Calculated properties

formula & symmetry & system & functional & remark & change in the relaxed work of separation per B atom (its segregation energy from the crystal to the new surface, negative if it embrittles) [eV] & relative change in the relaxed work of separation (from the pure crystal's) [%] & relaxed work of separation (both faces together) [J/m²] \\
\hline
TaN & P$\bar{6}$m2 & (10$\bar{1}$0) cleavage through a layer of substitutional B on N sites, WC-type, B at 2.95 atoms/nm² (1 per 4 primitive cells of the plane), neutral cell, cleavage between planes 1.70 Å apart, N outermost on one fracture face and Ta on the other & PBEsol on rescaled r²SCAN geometries & not checked against measurements; may be of another magnetic state; the clean faces are a reconstruction, which may need heat to form & 0.20 & 2.3 & 4.29 \\